First-principles data

GGA-PBEsol run on Cu diffusion along the Σ7 (21-30)[0001] symmetric tilt grain boundary in hcp Ru (remark: the same calculation in r2SCAN missed its lab check; may depend on the cell's width) finished: activation energy in the easiest direction minus the bulk's = -2.60 eV, activation energy in the easiest direction minus the bulk's, plus the segregation energy = -3.36 eV
harmonic transition-state theory on optB88-vdW//rev-vdW-DF2 run on reaction N2H4* + Cl* → NH2NH* + HCl* on Mo(110) precovered with 5.3 Cl per nm², 1.12 nm² cell (remark: the same calculation in rev-vdW-DF2 missed its lab check on clean surfaces' barriers; the layer rearranges into a higher form than its reference, and a lower one may exist) finished: log10 of the forward rate constant in s⁻¹ (200 °C, per site at unit coverages) = 0.1, log10 of the forward rate constant in s⁻¹ (300 °C, per site at unit coverages) = 2.5, log10 of the forward rate constant in s⁻¹ (400 °C, per site at unit coverages) = 4.2